| Compound | Symmetry | Case | Method | Mean density of states in a window of roughly ±0.2 eV centred on EF [states/eV per atom] |
|---|---|---|---|---|
| BaAu2GaAl | I-4m2 | (100) surface, 6.7 Å film | r²SCAN+D3(BJ)-ATM+SOC | 0.467 |